Task: estimate the RPBE result for an individual V atom on the (100) surface of Cu (remark: the same calculation in r2SCAN+rVV10 missed its lab check on metal adatoms).
Answer: ΔE<sub>ads</sub> from the free atom (negative = exothermic) -2.657 eV

Q: What does LC-ωPBE-D3(BJ)/SMD//B3LYP-D4 give for the wet-etch step cleaving the Si-H bond of SiH<sub>2</sub>(GeH<sub>3</sub>)-H (SiGe cluster model) with OH⁻ and N(CH<sub>3</sub>)<sub>4</sub>⁺ in water (3 further explicit waters, etchant at 1 mol/L, its parts already together, associative path) (remark: this method missed its lab check)?
A: The relative Gibbs energy of the pre-reactive complex (25 °C, separated reactants as zero) is 23.5 kJ mol⁻¹, the Gibbs energy of activation Δ‡G for TS1 measured from the isolated reactants (formation of the Si-O bond, 25 °C) is 48.2 kJ mol⁻¹, the Gibbs free energy of the first intermediate (adduct) relative to the separated reactants at 25 °C is 34.5 kJ mol⁻¹, the Gibbs energy of the Si–H cleavage transition state (TS2) at 25 °C measured from the reactants at infinite separation is 76.9 kJ mol⁻¹, the relative free energy of the bond-cleaved second intermediate bearing a new group on its center (25 °C, sum of isolated reactants set to zero) is 53.3 kJ mol⁻¹ and the ΔG of the product complex vs. separated reactants (25 °C) is -52.8 kJ mol⁻¹.

Task: estimate the r²SCAN-D4//ωB97X-D3(BJ) result for the gas-phase dissociative ionization e⁻ + Zn(NMe2)2 → Zn(NMe2) + NMe2⁺ (rearranged) + 2 e⁻ (remark: not checked against measurements).
Answer: thermochemical reaction threshold ΔE(0 K) 8.72 eV

Q: What does r²SCAN on HSE06 geometries give for a Cl–C defect pair (Cl<sub>O</sub>–C<sub>O</sub>) in monoclinic ZrO<sub>2</sub> (charge -2, spin 1/2, on the O site with 4 Zr at a mean 2.21 Å and the O site with 3 Zr at a mean 2.09 Å, about C1 symmetry, nucleus: O with 4 Zr at 2.11 to 2.31 Å, 2.11 Å from the atom with the most spin) (remark: in a test radical the isotropic part was over 25% off the all-electron value)?
A: The ¹⁷O hyperfine coupling (A<sub>xx</sub> + A<sub>yy</sub> + A<sub>zz</sub>)/3 is -2.76 MHz and the anisotropic ¹⁷O hyperfine coupling constant b (A∥ = a + 2b) is -6.16 MHz.

Task: estimate the rev-vdW-DF2 result for c-C(CH<sub>3</sub>)CH<sub>2</sub>CH<sub>2</sub>CH<sub>2</sub>CH/Ir(100).
Answer: adsorption zero-point energy difference, adsorbed minus free state -0.07 eV, net atoms-in-molecules (AIM) charge of the adsorbate -0.02 e, adsorption-induced work function change at a coverage of one adsorbate per 1.19 nm² -0.97 eV and harmonic ν<sub>max</sub> of the adsorbate 3003 cm^-1

Q: What does DD-PBE0 on HSE06 geometries give for Re on Zn's site in wurtzite ZnO (P63mc) (charge +3, spin 1, about C3v symmetry, nucleus: O with 1 Re at 1.86 Å and 3 Zn at 2.12 to 2.23 Å, 1.86 Å from the atom with the most spin, mean of 3 alike)?
A: The ¹⁷O hyperfine coupling (A<sub>xx</sub> + A<sub>yy</sub> + A<sub>zz</sub>)/3 is -2.67 MHz, the anisotropic ¹⁷O hyperfine coupling constant b (A∥ = a + 2b) is -8.06 MHz, the ¹⁷O nuclear quadrupole coupling e²Qq/h is 4.06 MHz and the atomic spin population (Voronoi partitioning) is 0.090 electrons.

Task: estimate the HSE06 ΔSCF on r²SCAN+rVV10 geometries result for a surface Hf atom (bonded to 6 O, and to N of the adsorbate; 1.8 Å below the adsorbate-free surface's top heavy atom) beside the adsorbed product of the step O-Zr(C5H5)(NMe2)2* + H2O → O-Zr(C5H5)(NMe2)(OH)* + HNMe2 (earlier: ZrCp(NMe2)3 binds at O-H and loses NMe2 as HNMe2) on hydroxylated monoclinic HfO<sub>2</sub>(-111) surface (2.3 terminal OH/nm², 2.3 bridging OH/nm²) (coverage 0.76 per nm²) (remark: its lab check passed, but had no case like this; its calibration, in a metal, may not carry over; the product may have lower forms; less sure for a transition metal in a compound).
Answer: Hf 4f7/2 binding energy (referenced to the vacuum level of the adsorbate-free surface, calibrated to one measured line) 21.34 eV

Q: What does RPBE//r²SCAN+rVV10 give for the reaction O-H* + SiH3Cl → O-SiH3* + HCl (first ligand exchange) on α-cristobalite SiO<sub>2</sub>(101) with a single-silanol density of 4.9 nm⁻² (1.63 nm² cell) (remark: r2SCAN+rVV10 missed its lab check on barriers)?
A: The E<sub>act</sub> (adsorbed reactants → TS) is 0.99 eV, the energy of the activated complex with the isolated reactants taken as zero is 1.06 eV, the reverse barrier from the adsorbed products is 0.85 eV and the overall activation energy (maximum energy increase from any state to any later state, including desorption) is 1.06 eV.

Task: estimate the RPBE//rev-vdW-DF2 result for the reaction AlH(MeCp)* → AlH* + (MeCp)* on Al-terminated D023-ZrAl3(110).
Answer: energy barrier for the surface reaction from the adsorbed initial state 0.51 eV

Task: estimate the r2SCAN result for an O atom (bonded to 1 In and 2 Ga; 2.75 Å from the defect) at interstitial H (charge +1; as a hydroxyl; nearest metals In at 2.4 Å, In at 2.4 Å, In at 3.0 Å, Ga at 3.1 Å and Ga at 3.1 Å) in a-InGaO (In:Ga = 2:1) (remark: such values missed their lab check; a learned potential made the glass).
Answer: electric quadrupole coupling constant C_Q of the O-17 nucleus 5.84 MHz and electric field gradient asymmetry parameter 0.35

Task: estimate the r²SCAN+rVV10 result for a C atom (bonded to 3 C, and to W of the surface) of intact adsorbed Pt(MeCp)Me3 on bare W(110) (coverage 0.88 per nm²) (remark: partly dissociated, with a bond stretched by over 18%; at best metastable, as a reacted form is lower).
Answer: min. C-C bond distance 1.45 Å, upper end of the C–C bond-length range 1.50 Å, d(C–W_surf) 2.63 Å and height h above the top non-H atom of the adsorbate-free slab 2.2 Å

Q: What does rev-vdW-DF2 give for an antiparallel CdCl<sub>2</sub> homobilayer with the stacking sequence AbC AcB (sites lettered from the bottom, anions in capitals) (remark: not checked against measurements)?
A: The vdW gap d<sub>vdW</sub> (atomic plane to atomic plane) is 2.963 Å, the potential step ΔV (upper minus lower vacuum) is -6.5 mV, the rigid-layer shear (C) mode frequency is 16.2 cm^-1, the wavenumber of the rigid-layer breathing mode is 31.1 cm^-1 and the site-averaged interlayer electrostatic potential difference φ<sub>upper</sub> − φ<sub>lower</sub> is -6.7 mV.

Task: estimate the r2SCAN result for interstitial H (charge -1; with two electrons trapped on metals) in amorphous 1:4:1 indium-gallium-zinc oxide (remark: not checked against measurements; a learned potential made the glass; with the core hole its sign may differ; some sites may ionize in a larger cell; some sites aren't minima in HSE06; most sites include a lasting rearrangement of the glass; most sites are probably less stable than at charge +1).
Answer: scatter (1σ) of the initial-state O 1s binding-energy shift among 34 sites, each averaged over the non-hydroxyl O within 4 Å of the defect, relative to the same atoms without it 0.11 eV

Q: What does RPBE ΔSCF on r²SCAN+rVV10 geometries give for a Co atom (bonded to 10 C) of intact adsorbed CoCp2 on bare Ru(0001) (coverage 0.99 per nm²) (remark: not checked against measurements; may be in another magnetic state; less sure for a transition metal in a compound)?
A: The core-level Co 2p3/2 binding-energy shift (relative to Co bonded to 7 C in gaseous CoCp(CO)2, after adding the adsorbate-free surface's work function) is -3.21 eV.

Q: What does HISS give for As on Ga's site with added H near the interface of Al2O3 on As-terminated In0.5Ga0.5As(001) (5.5 Å into the In0.5Ga0.5As from interface 1, the upper As-terminated (001) face of In0.5Ga0.5As against Al2O3) (remark: one site in one model; the passivant doesn't stay bonded at the defect; the same calculation in HSE06 missed its lab check)?
A: The +1/-1 CTL relative to the In<sub>0.5</sub>Ga<sub>0.5</sub>As VBM is 0.83 eV.

Q: What does HSE06 give for a vacancy–vacancy defect pair (v<sub>O</sub>–v<sub>O</sub>) in zircon (ZrSiO<sub>4</sub>) (charge -3, spin 1/2, about C1 symmetry)?
A: The spin population summed over all O atoms is 0.19 electrons, the spin population summed over all Si atoms is 0.07 electrons and the spin population summed over all Zr atoms is 0.73 electrons.

Task: estimate the r2SCAN result for an added helium atom in amorphous WN (in one cell, at the highest saddle of the easiest endless path, with nearby atoms N 1.97, N 2.00, N 2.01, N 2.10, W 2.16, W 2.44, W 2.51, W 2.72 Å away) (remark: a learned potential made the glass; no mode is imaginary here, as the unstable one also moves the host).
Answer: ν<sub>min</sub> of the three He modes (host fixed) 554 cm^-1, ν<sub>2</sub> of He (fixed host, ν<sub>1</sub> ≤ ν<sub>2</sub> ≤ ν<sub>3</sub>) 619 cm^-1 and vibrational frequency ν<sub>max</sub> of He (highest of 3 modes, fixed host) 873 cm^-1

Task: estimate the r²SCAN+rVV10 result for hexagonal La<sub>2</sub>O<sub>3</sub>(0001) + 3.3 HF/nm² (adsorbed on the bare surface) (1.20 nm² cell) (remark: a rebuilt layer, which a real surface needn't reach; from a provisional projection).
Answer: pre-modification mean ICOHP of the back bonds to O that survive, at surface La that becomes bonded to 1 added F -3.40 eV and final-state average ICOHP of the unbroken back bonds to O of surface La atoms having 1 added F neighbours -3.64 eV

Q: What does r²SCAN+rVV10 give for an O vacancy near the interface of monoclinic HfO<sub>2</sub>(001) on amorphous SiO<sub>2</sub> (0.5 Å into the monoclinic HfO2 from interface 2, total charge 0, reaction: the O vacancy + H2 → 2 H on its cations) (remark: one path at one site in one model; the start is hardly a minimum; not checked against measurements)?
A: The E<sub>IS</sub> − E(site⁰) − E(H<sub>2</sub>, gas) is 1.32 eV.

Q: What does PBEsol on r²SCAN geometries give for an interstitial Bi atom in amorphous hydrogenated silicon nitride, a-SiN:H, containing 20 at.% H (mean over cells' lowest sites) (remark: not checked against measurements; the glass is a bond-switching model; the guest binds to a flaw of the glass in some cells)?
A: The (2+/3+) triple donor level above the valence band is 0.43 eV and the (+/2+) double donor level above the valence band is 0.77 eV.

Q: What does optB86b-vdW give for a bilayer of BiTeBr (Br-Bi-Te from the bottom) on BiTeBr (Te-Bi-Br from the bottom) sliding from AbC AcB to AbC BaC stacking (sites lettered from the bottom, anions in capitals) (remark: not checked against measurements)?
A: The in-plane lattice constant held at the single-layer value is 4.265 Å, the shift in the vacuum electrostatic potential step, Δ(V<sub>above</sub> − V<sub>below</sub>) is 17.3 mV, the switchable 2D sheet polarization (half the size of the change in dipole per area normal to the plane) is 0.077 pC/m, the monolayer C<sub>11</sub>^2D is 29.7 N/m and the monolayer C<sub>12</sub>^2D is 8.0 N/m.

Task: estimate the optB86b-vdW on r²SCAN geometries result for Mn migration by the interstitial mechanism in IrO2 (P42/mnm) (remark: not checked against measurements).
Answer: activation energy for migration in the [001] direction 0.30 eV, migration energy for three-dimensional diffusion 1.87 eV and formation energy of the highest transition state for Mn migration, referenced to bulk Mn 1.81 eV

Q: What does RPBE//rev-vdW-DF2 give for the step Mo(C<sub>6</sub>H<sub>6</sub>)<sub>2</sub>* → Mo(C<sub>6</sub>H<sub>6</sub>)* + C<sub>6</sub>H<sub>6</sub>* on the tetragonal polymorph of MoSi<sub>2</sub>, (110) facet, Mo/Si-terminated (remark: this method puts whole depositions too far uphill)?
A: The reaction energy relative to isolated adsorbed species, without coadsorbate interactions is -1.50 eV.

Q: What does LAK on r²SCAN geometries give for an O atom (bonded to 2 In and 1 Ga at 1.82 to 2.12 Å) in a-InGaO (In:Ga = 3:1) (defect-free, quenched sample 6) (remark: such values missed their lab check; a learned potential made the glass)?
A: The electric quadrupole coupling constant C_Q of the O-17 nucleus is 2.47 MHz.

Task: estimate the r²SCAN-D4/SMD//B3LYP-D4 result for the aqueous cleavage of the Si-N bond of SiCl(OH)2-NHSiH3 (a cluster model of nitride with leftover Cl) by OH⁻ with N(CH3)4⁺ (3 further explicit waters, etchant at 1 mol/L, its parts already together, associative path) (remark: this method missed its lab check).
Answer: relative Gibbs energy of the pre-reactive complex (25 °C, separated reactants as zero) -35.7 kJ mol⁻¹, Gibbs energy of activation for TS1 measured from the separated reactants (Si-O formation and H transfer, 25 °C) 25.3 kJ mol⁻¹, Gibbs free energy of the first intermediate (adduct) relative to the separated reactants at 25 °C -26.8 kJ mol⁻¹, Gibbs free energy of the second transition state (H transfer) relative to the separated reactants at 25 °C 28.1 kJ mol⁻¹, Gibbs free energy change from the separated reactants to the second intermediate, an adduct, at 25 °C 2.3 kJ mol⁻¹ and Gibbs energy ΔG of the Si–N bond-breaking transition state TS3 at 25 °C referenced to infinitely separated reactants 5.1 kJ mol⁻¹

Task: estimate the r2SCAN result for the O-substituted N dangling bond (two Si and one Ga back-bond) near the interface of Si<sub>3</sub>N<sub>4</sub> grown on the polar faces of GaN (1.3 Å into the amorphous Si3N4 from interface 1, the Ga face, (0001), of GaN against Si3N4) (remark: one site in one model; not checked against measurements).
Answer: reaction energy for passivation exchanging atoms with gas-phase O<sub>2</sub> and N<sub>2</sub>, Fermi level at mid-gap of GaN, exothermic negative -3.22 eV

Task: estimate the LC-ωPBE-D3(BJ)/SMD//B3LYP-D4 result for the aqueous cleavage of the Ge-Si bond of Ge(SiH3)2(OH)-SiH3 (a cluster model of SiGe) by HF2⁻ with NH4⁺ (3 further explicit waters, etchant at 1 mol/L, its parts already together, direct path with no adduct) (remark: this method missed its lab check; in ωB97M-V/SMD it lies below a neighboring minimum, so is no barrier from that side).
Answer: G(TS2, 2 H transfers) − G(separated reactants) at 25 °C 161.8 kJ mol⁻¹

Task: estimate the RPBE on r²SCAN+rVV10 geometries result for a shorted capacitor of polar (Pca21) Hf0.5Zr0.5O2 (001) between Ti-ended TiN(111) electrodes (8 cation planes thick, ordered alloy, rock-salt TiN strained to fit the film, abrupt single-domain model, polarization counted from cubic fluorite, with Al in place of the metal of the electrode's first plane at its top interface, at the top electrode) (remark: the same calculation in r2SCAN+rVV10 missed its lab check; electrons in the film probably pin an interface's barrier; includes any change in the interface's bonding).
Answer: n-type SBH difference between polarization states (away from minus toward the electrode) 0.49 eV

Q: What does r2SCAN give for a Ga atom (bonded to 4 O; to 5 O without the defect; 2.35 Å from the defect) at an O vacancy holding two H (charge +2; as one H on metal and a hydroxyl; the missing O was bonded to 2 In and 2 Ga; nearest metals Ga at 1.9 Å, Ga at 2.4 Å, In at 2.5 Å, In at 3.0 Å and In at 3.4 Å) in amorphous 2:3:1 indium-gallium-zinc oxide (remark: not checked against measurements; a learned potential made the glass; without the cell's charged background, about 0.2 eV higher per unit of positive charge; with the core hole its sign may differ)?
A: The initial-state Ga 1s core-level binding energy shift relative to the Ga average in the defect-free film is 0.50 eV and the initial-state Ga 1s core-level binding energy shift relative to the same atom in the defect-free structure is 0.10 eV.

Task: estimate the CCSD(T)//ωB97X-D3(BJ) result for the gas-phase protolysis SiH2ClOCH3 + CH3OH → SiH2(OCH3)2 + HCl (remark: the same calculation in ωB97M-V missed its lab check on activation energies; part of the path wasn't followed, so the barrier may be higher).
Answer: enthalpic barrier at 298 K from infinitely separated reactants along the singlet reaction path 47.3 kJ mol⁻¹

Task: estimate the harmonic transition-state theory on r²SCAN+rVV10//rev-vdW-DF2 result for the reaction Ni(iPr-amd)2* → Ni(CH3CH(CH3)NC(CH2)NCH(CH3)CH3)(iPr-amd)* + H* on Ni/Si-terminated NiSi(111) precovered with 1.3 N(CH3)2 per nm² (1.54 nm² cell, iPr-amd: N,N'-diisopropylacetamidinate) (remark: the same calculation in rev-vdW-DF2 missed its lab check on clean surfaces' barriers; the layer rearranges into a higher form than its reference, and a lower one may exist; may be too fast, as any rise to the separated fragments isn't counted).
Answer: log10(k<sub>1</sub>/s⁻¹), forward step, T = 200 °C 1.6, log10(k<sub>1</sub>/s⁻¹), forward step, T = 300 °C 3.5 and log10(k<sub>1</sub>/s⁻¹), forward step, T = 400 °C 4.8

Task: estimate the PBEsol result for tetragonal (P42/nmc) HfO2 with Y on 12.5% of the cation sites and Mo on 6.25% of the cation sites (stress-free, one quasi-random Hf26Y4Mo2O64 cell) (remark: the same calculation in r2SCAN+rVV10 missed its lab check; the tetragonal cell is distorted, and is tetragonal only on average).
Answer: ε<sub>r</sub>^S (static, mean) 30.7, smallest principal component of the clamped static dielectric tensor 24.9, intermediate principal static dielectric constant at constant strain 31.9 and largest principal static ε<sub>r</sub> at constant strain 35.3